Simulation summary

| Formula | Symmetry | Theory | Result |
|---|---|---|---|
| AgNi2AuO4 | P-6m2 | r2SCAN+U | volume 11.5 A^3/atom |
| cubic SrCu3Hf4O12 | Im-3 | r2SCAN | pressure derivative of the band gap 3.3 meV/GPa; calculated hydrostatic deformation potential of the gap (dE_g/dlnV) -0.68 eV; calculated derivative of the smallest direct gap with respect to ln V -0.55 eV; logarithmic volume derivative of the magnetic moment 0.13; hydrostatic bulk modulus 209 GPa |
| NbRhP2 | Pnma | r2SCAN | R at λ = 450 nm 48 %; R at λ = 550 nm 45 %; R at λ = 633 nm 44 %; R at λ = 650 nm 45 % |
| orthorhombic Sr6GaSi2 | Immm | r2SCAN | ΔE_f -0.34 eV/atom |
| monoclinic RbCuMnCl5 | C2/c | HSE06 | highest Mn on-site moment magnitude within atom-centered spheres 4.41 μ_B; highest Cu on-site moment magnitude within atom-centered spheres 0.66 μ_B |
| cubic ErTl3 | Pm-3m | r2SCAN | 5d-projected local density of states at the Fermi level per eV per erbium atom 0.68; 6s-projected local density of states at the Fermi level per eV per thallium atom 0.072; 6p-projected local density of states at the Fermi level per eV per thallium atom 0.30 |
| trigonal Mg5MnSb4 | P3m1 | r2SCAN+rVV10 shifted to the HSE06 gap | real part of the refractive index at 589 nm with the electric field perpendicular to c 4.28; refractive index n_c at 589 nm 5.10 |
| tetragonal Y5SnGe2 | I4/mcm | r2SCAN | Sn magnetic moment -0.06 μ_B |
| rhombohedral Sc4Cu2AuZn | R-3m | r2SCAN | average QTAIM atomic volume of Sc 11.6 Å3; average QTAIM atomic volume of Cu 22.2 Å3; average QTAIM atomic volume of Au 29.9 Å3; average QTAIM atomic volume of Zn 23.2 Å3 |
| monoclinic Zr2Ni7 | C2/m | r2SCAN | modulus of rigidity (G) 80.8 GPa; E 213 GPa; Poisson's ratio 0.32; crystal density 8.67 g/cc; hydrostatic bulk modulus 197 GPa; A_U 0.48 |
| cubic CrAl3 | Pm-3m | r2SCAN | CIE 1976 lightness 82; a* -5; CIELAB yellow-blue coordinate b* 1; CIELAB chroma 5 |
| monoclinic Cr4Si2O7Cl2 | Pc | r2SCAN+U | net magnetization 0.00 μB per atom |